DFT results

Calculations on Ba$_{2}$Ga$_{3}$Si (#191) (-1% (11-20) biaxial strain) with DFT-r2SCAN yield a density of states within about 0.4 eV of the Fermi level of 0.431 states/eV per atom, an energy relative to the unstrained cell of 1.980 meV/atom and a mean in-plane stress, positive in tension of -1.131 GPa.